Calculated properties

[rev-vdW-DF2] CH3CH(CH3)CH3_ads on ruthenium (10-11): C–C bond length in the adsorbate = 1.52 angstrom